Ni<sub>4</sub>Ba<sub>3</sub>P<sub>4</sub>H<sub>2</sub> [I4/mmm, tetragonal]
functional: DFT-r2SCAN
energy of formation: -0.7 eV/atom

Li<sub>2</sub>H<sub>2</sub>O [P4/nmm, tetragonal]
functional: rev-vdW-DF2
energy of formation: -1.1 eV/atom